Calculated properties

CsRbWO4 (I-4)
functional: r2SCAN+rVV10
remark: doubtful
harmonic mean of the directional hole effective masses: 7.714 m₀

triclinic C₃₂H₃₄N₂O₂S₂ (No. 2), at p = 1.5 GPa
functional: DFT (LDA)
remark: doubtful
harmonic mean of the directional hole effective masses: 6.104 m₀

tetragonal Cl₂O (No. 141)
functional: EV93
remark: doubtful
harmonic mean of the directional hole effective masses: 5.362 m₀

cubic La₂O₇Zr₂ (No. 227), biaxial ε∥ = +2%, (001) plane
functional: DFT-r2SCAN
harmonic mean of the directional hole effective masses: 0.829 m₀
strain energy per atom: 10.58 meV per atom
mean in-plane stress (negative in compression): 5.772 GPa